| Crystal | Symmetry | Method | Formation energy [eV per atom] |
|---|---|---|---|
| Sr3Si5 | P-62m | r2SCAN+D3(BJ) | -0.46 |